DFT results

We ran r2SCAN on HSE06 geometries on Cr on Ga's site in zinc-blende GaP (space group F-43m) (charge 0, spin 3/2, about C3v symmetry, nucleus: P with 3 Ga at 2.35 Å and 1 Cr at 2.38 Å, 2.38 Å from the atom with the most spin) (remark: the isotropic part lacks core polarization) and found that its isotropic ³¹P hyperfine coupling a is -13.4 MHz and its axial ³¹P hyperfine coupling b (A∥ = a + 2b) is 2.49 MHz.
When a Se–vacancy defect pair (Se<sub>P</sub>–V<sub>In</sub>) in zinc-blende InP (space group F-43m) (charge -1, spin 1/2, about Cs symmetry, nucleus: P with 3 In at 2.51 to 2.53 Å, 4.02 Å from the atom with the most spin, mean of 2 alike) is calculated with DD-PBE0 on HSE06 geometries (remark: the isotropic part lacks core polarization), the isotropic ³¹P hyperfine coupling a is 59.6 MHz and the axial ³¹P hyperfine coupling b (A∥ = a + 2b) is 9.07 MHz.